Computed values

## L12 Cu3Pd, 4.5 GPa
r²SCAN results
density of states N(E) averaged over approximately EF ± 0.2 eV: 0.358 states/eV per atom
mean Fermi speed: 7.407 10⁵ m/s

## Cr3N2 (space group R-3m)
r2SCAN+rVV10 results
density of states N(E) averaged over approximately EF ± 0.2 eV: 0.694 states/eV per atom

## A15 Cr3Ge, (001) plane strained biaxially by -3%
PBEsol results
density of states N(E) averaged over approximately EF ± 0.2 eV: 0.710 states/eV per atom
strain-induced change in total energy: 37.74 meV/atom
average in-plane normal stress (+ tensile, − compressive): -18.36 GPa

## MgPd3 (space group I4/mmm)
r2SCAN+SOC results
density of states N(E) averaged over approximately EF ± 0.2 eV: 0.580 states/eV per atom
mean Fermi speed: 2.902 10⁵ m/s

## Cu2BaP4 (space group I4/mmm)
HSE06 results
density of states N(E) averaged over approximately EF ± 0.2 eV: 0.261 states/eV per atom

## TaW2Ge6 (space group C222)
HSE06 results
density of states N(E) averaged over approximately EF ± 0.2 eV: 0.272 states/eV per atom

## V5Pt (space group Cmmm)
LDA (VWN) results
density of states N(E) averaged over approximately EF ± 0.2 eV: 0.875 states/eV per atom

## SnTiTe4 (space group P3m1), same cell size and shape as ZrSnTe4
rVV10 results
density of states N(E) averaged over approximately EF ± 0.2 eV: 0.678 states/eV per atom

## AlAuHf (space group P-6m2)
r²SCAN results
density of states N(E) averaged over approximately EF ± 0.2 eV: 0.440 states/eV per atom
mean Fermi speed: 5.554 10⁵ m/s
total energy with respect to the F-43m structure: 8.74 meV/atom

## In2GeS (space group R-3m)
HSE03 results
density of states N(E) averaged over approximately EF ± 0.2 eV: 0.364 states/eV per atom
mean Fermi speed: 8.953 10⁵ m/s

## dititanium carbide (Ti2C) (space group P-31m)
PBEsol results
density of states N(E) averaged over approximately EF ± 0.2 eV: 0.992 states/eV per atom

## In2AlMg (space group I-4m2), (001) plane strained biaxially by +3%
TM results
density of states N(E) averaged over approximately EF ± 0.2 eV: 0.402 states/eV per atom
mean Fermi speed: 12.35 10⁵ m/s
average in-plane normal stress (+ tensile, − compressive): 1.167 GPa